{"formula": "BaScSi", "sg": "No. 129", "xc": "r²SCAN", "interband ε2 (0.5 eV)": 22, "interband ε2 (0.75 eV)": 14, "interband ε2 (1 eV)": 10, "interband ε2 (1.25 eV)": 8.1, "interband ε2 (1.5 eV)": 8.0, "interband ε2 (2 eV)": 15}
{"formula": "La3Pt2Cu2Si4", "sg": "No. 71", "xc": "r²SCAN", "interband ε2 (0.5 eV)": 72, "interband ε2 (0.75 eV)": 36, "interband ε2 (1 eV)": 25, "interband ε2 (1.25 eV)": 21, "interband ε2 (1.5 eV)": 16, "interband ε2 (2 eV)": 11}
{"formula": "MoMnPt2", "sg": "No. 123", "xc": "r²SCAN", "interband ε2 (0.5 eV)": 42, "interband ε2 (0.75 eV)": 49, "interband ε2 (1 eV)": 59, "interband ε2 (1.25 eV)": 56, "interband ε2 (1.5 eV)": 47, "interband ε2 (2 eV)": 33}
{"formula": "YIrSbO", "sg": "P4/nmm", "xc": "r²SCAN", "interband ε2 (3 eV)": 8.0, "interband ε2 (5 eV)": 9.5}